Computed values

[DFT-PBEsol] NpPd3 (space group Pm-3m), neutral Pd interstitial, 32-atom cell: largest host-atom relaxation distance = 0.499 Å
[HISS] tetragonal Ta₃Si₂ (space group P4/mbm, #127): DOS near E_F (about ±0.4 eV) = 0.394 states/eV per atom
[DFT-PBEsol] tetragonal GaTlLi₂Se₄ (space group I4̄, #82), neutral gallium on the thallium site, 64-atom cell, from the pure elements: ΔE_f = -1.1 eV
[DFT (r2SCAN)] orthorhombic Au₃Ba₆AsP₂ (space group Immm, #71): θ_D from the mean sound velocity = 192.8 K
[DFT-PBEsol] monoclinic Mo₁₀Ta (100) (space group C2/m, #12), 5.6 Å film: γ_surf = 3.6 J m-2
[OFR2] orthorhombic IrPTe (space group Pmn2₁, #31) (remark: doubtful: it includes the strain energy of another functional's geometry): ΔE_f = -0.5 eV atom⁻¹
[PET-MAD-S 1.6 (machine-learned potential)] monoclinic SnGeSi₅C₃ (space group Cm, #8): ΔE_f = 0.3 eV atom⁻¹
[PET-OMAD-S (machine-learned potential)] monoclinic Sc₄SbTe₄ (space group C2/m, #12), neutral tellurium vacancy defect (4-fold site), 27-atom cell, from the pure elements: ΔE_f = 3.2 eV